Computed values

rev-vdW-DF2 predicts that CoH(PF3)4(a) → Co(PF3)4(a) + H(a) on Si-terminated CoSi2(111) predosed to a coverage of 6.1 Co atoms/nm² (in-plane cell area 1.49 nm²) (remark: this method missed its lab check on clean surfaces' barriers; an adsorbed state may be short-lived; the barrier may be far too high, as the path may not begin at the reactant's lowest pose; the program warned about an electronic state; only an estimate, as no saddle converged) has a forward activation barrier from the adsorbed reactant of 0.30 eV. HSE06 gives a defect pair of magnesium on the boron site and carbon on the nitrogen site in cubic BN (charge -1, spin 1/2, about C3v symmetry, nucleus: N with 4 B at 1.54 to 1.58 Å, 2.33 Å from the atom with the most spin, mean of 3 alike) a ¹⁴N principal hyperfine coupling constant (smallest in magnitude) of 13.1 MHz, a principal component of A(¹⁴N) with the second-largest magnitude of 13.1 MHz, a principal ¹⁴N hyperfine coupling constant of largest magnitude of 22.4 MHz and a core-polarization contribution to the ¹⁴N isotropic hyperfine coupling constant of -2.66 MHz. HSE06 on r2SCAN geometries predicts that an O atom (bonded to 1 In, 1 Ga and 1 Zn; 3.44 Å from the defect) at interstitial H (charge -1; as a hydroxyl; nearest metals Zn at 2.3 Å, Zn at 2.4 Å, Ga at 2.6 Å, In at 2.6 Å and In at 3.0 Å) in amorphous In-Ga-Zn oxide (In:Ga:Zn = 1:3:2) (remark: such values missed their lab check; a learned potential made the glass; metals trap two of the electrons, and in HSE06 such forms are almost never as stable as charge +1) has a ¹⁷O quadrupolar coupling constant C_Q of 5.21 MHz. r2SCAN+rVV10 predicts that the band of the bend of OH bonded to Si (mixed with the Si-O stretch of OH bonded to Si; motion of the slab's own bonds; the lower in wavenumber of 2 such; one mode per cell) at the reacting site before the step O-SiMe3* + BCl3 → O-BCl2* + SiMe3Cl (earlier: SiMe3(NMe2) binds at O-H and loses NMe2 as HNMe2) on (101) surface of α-cristobalite SiO2 with 4.9 Q³ silanols/nm² (in-plane cell area of 1.6 nm²) (remark: not checked against measurements) has an infrared intensity per cell for polarization perpendicular to the surface of 0.8 km/mol. RPBE gives an ideal fcc Cu crystal (uniaxial extension normal to (221), 0 K, transverse dimensions held constant, no shearing, minimal periodic cell forbids slip, + = tension) a normal stress σ at a strain of 0% of 0.0 GPa, a normal stress σ at a strain of 3% of 5.1 GPa, a normal stress σ at a strain of 6% of 9.1 GPa, a normal stress σ at a strain of 9% of 12.3 GPa, a normal stress σ at a strain of 12% of 14.6 GPa and a normal stress σ at a strain of 15% of 16.0 GPa. r2SCAN gives an O atom (bonded to 4 In; 3.50 Å from the defect) at interstitial H (charge +1; as a hydroxyl; nearest metals In at 2.6 Å, In at 2.7 Å, In at 2.7 Å, In at 2.8 Å and In at 2.8 Å) in amorphous In-Zn-O with In:Zn = 5:1 (remark: not checked against measurements; a learned potential made the glass; without the cell's charged background, about 0.2 eV higher per unit of positive charge; with the core hole its sign may differ) an initial-state oxygen 1s core-electron binding energy minus its mean value in the film without defects of -0.02 eV and an initial-state ΔBE(O 1s) vs. the same atom without the defect of 0.01 eV. rev-vdW-DF2 gives the band of the Pt-C stretch of CH3 bonded to Pt (mixed with the skeletal bend at C bonded to three C and Pt; skeletal bend at CH bonded to two C, Pt and Ru; one mode per cell) at the reacting site after the step Pt(MeCp)Me3 → C9H15Pt* + H* (Pt(MeCp)Me3 dissociates at a C-H bond of the ring's methyl) on Ru(0001) with no preadsorbed species (in-plane cell area of 1.0 nm²) (remark: such values missed their lab check in r2SCAN+rVV10; the product may have lower forms) a wave number (harmonic) of 565 cm-1. PBEsol on r2SCAN geometries predicts that rhenium on the niobium site in NbSi2 in #180 (remark: not checked against measurements) has a solution energy of Re relative to bulk Re and bulk Nb of 0.88 eV.